Computed values

Task: estimate the DFT-r2SCAN result for Re incorporated on the Al sublattice (Re_{Al}) in ordered Ga0.75Al0.25P (P-43m, cubic) (alloy with an ordered atomic arrangement).
Answer: nearest-neighbor Re-P distance (charge state -1) 2.30 angstrom and Δr(Re) from the lattice site, q = -1 0.09 angstrom